Formula  Symmetry  Functional  Remark  B/G  Speed of sound (longitudinal) [km s⁻¹]  Shear wave velocity [km s⁻¹]  Mean acoustic wave velocity [km s⁻¹]  Θ$_D$ [K]  Minimal lattice thermal conductivity (k$_{min}$) [W/(m·K)]
Ca3RhC4  C2/m  DFT (r2SCAN)  metallic, and in good metals electrons carry most of the heat  2.30  5.72  3.00  3.36  396  1.0
Mg4Te3S  Pmn21  r2SCAN+rVV10  -  3.04  4.21  2.01  2.26  216  0.47
As$_4$Cu$_3$K$_2$O$_{12}$  C2/m  DFT (r2SCAN)  -  1.86  4.43  2.48  2.76  341  0.90
Au$_6$Pd$_5$Zn  Cmmm  DFT (r2SCAN)  metallic, and in good metals electrons carry most of the heat  4.73  3.70  1.50  1.70  201  0.59